With HSE06, we obtain for tetragonal BiCl2NdO2 [P4mm] a HSE06 BTE lattice thermal conductivity κL in the best-conducting direction at 300 K of 3.72 W m⁻¹ K⁻¹.

With HSE06, we obtain for tetragonal BeHg4Se5 [I-4] (temperature: 300) a HSE06 BTE lattice thermal conductivity κL in the best-conducting direction at 300 K of 1.09 W m⁻¹ K⁻¹, an average isotopically pure lattice thermal conductivity at 300 K (BTE, HSE06) of 1.05 W m⁻¹ K⁻¹, a Γ_4ph/Γ_total of heat-carrying modes (300 K, BTE, HSE06) of 30.0 %, a Λ50 at 300 K (phonon BTE, HSE06) of 114.0 nm, a lattice thermal conductivity along the a axis at 300 K from the Boltzmann transport equation with HSE06 of 1.09 W m⁻¹ K⁻¹ and a lattice thermal conductivity along the b axis at 300 K from the Boltzmann transport equation with HSE06 of 1.09 W m⁻¹ K⁻¹.